First-principles data

When an O atom (bonded to 3 Ga at 1.86 to 1.98 Å) in Ga2O3 (amorphous) (quenched sample no. 4, free of defects) is calculated with HSE06 on r²SCAN geometries (remark: such values missed their lab check; a learned potential made the glass), the ¹⁷O NMR quadrupolar coupling parameter C_Q is 4.04 MHz.

We ran harmonic transition-state theory on r²SCAN+rVV10//rev-vdW-DF2 on the dissociation of Ta(NH2)Br3* into Ta(NH)Br3* and H* on N-terminated ε-TaN(10-11) (remark: the same calculation in rev-vdW-DF2 missed its lab check on barriers) and found that its log10 of the forward rate constant in s⁻¹ at 200 °C is 3.2, its log10 of the forward rate constant in s⁻¹ at 300 °C is 5.0, its log10 of the forward rate constant in s⁻¹ at 400 °C is 6.2 and its log₁₀(k_−1/s⁻¹), reverse step, per site with θ = 1 for each reacting adsorbate, T = 300 °C is -4.6.

We ran B2GP-PLYP-D3(BJ)//ωB97X-D3(BJ) on the gas-phase dissociation Ni(OH)(acac) → Ni(acac) + OH (acac: acetylacetonato) (remark: not checked against measurements) and found that its bond dissociation energy (BDE) at 0 K is 3.07 eV.

We ran r²SCAN-D4/SMD//B3LYP-D4 on the aqueous cleavage of the Si-O bond of Si(CH3)3-OSi(OH)3 (a cluster model of a silylated oxide or low-k film) by HCl (3 additional explicit water molecules, 1 M preassociated etchant, direct pathway without adduct formation) (remark: this method missed its lab check) and found that its ΔG of the reactant complex vs. separated reactants (25 °C) is 9.3 kJ/mol, its free-energy barrier from the separated reactants for Si–Cl bond formation and Si–O bond cleavage with hydrogen transfer at 25 °C is 107.5 kJ/mol and its free energy of the product complex with respect to the isolated reactants at 25 °C is 50.6 kJ/mol.

We ran PBEsol ΔSCF on HSE06 geometries on an O atom (bonded to 2 Si at 1.64 to 1.65 Å with an angle of 141°; 4.1 Å from the defect's centre; 0.1 Å into the Si from the interface) at a Si dangling bond (backed by three Si) (charge 0; spin moment 1 μB; 0.7 Å into the Si from the interface) in a stack of HfSiO4/Si(001) interface (remark: atoms' shifts narrowly missed their lab check; one small model of the interface) and found that its initial-state O 1s binding energy shift relative to the same atom in the defect-free structure is 0.01 eV and its O 1s chemical shift due to final-state effects, relative to the same atom in the defect-free system is 0.00 eV.

When wurtzite AlN with La on 16.7% of the cation sites, with the dopants confined to every second basal plane (stress-free, Al40La8N48 cell, lowest unconstrained path found for polarization reversal in 48 formula units) is calculated with r²SCAN+rVV10 (remark: not checked against measurements), the energy barrier for polarization reversal is 59.1 meV per formula unit.

We ran optB88-vdW//rev-vdW-DF2 on CH3C(CH2)(CH3)N adsorbed on the Si-terminated (10-11) surface of hexagonal MoSi2 (remark: the same calculation in rev-vdW-DF2 missed its lab check) and found that its formation energy relative to CH4(g), NH3(g) and H2(g) is 2.26 eV.

We ran RPBE on r²SCAN+rVV10 geometries on lone Pd atom on a substrate-free pristine 1T-SnS2 single layer (remark: not checked against measurements) and found that its energy barrier for passing through the monolayer from the landing site is 2.02 eV.